Computed values

With r2SCAN, we obtain for orthorhombic Co9AlGa2 (Immm, no. 71) an energy of mixing from Co3Al and Co3Ga in the Fm-3m structure of -1.349 meV/atom, a Poisson's ratio (Hill average) of 0.296, a longitudinal speed of sound in a polycrystal of 5.937 km/s, a transverse speed of sound in a polycrystal of 3.194 km/s and an elastic Debye temperature of 471.7 K.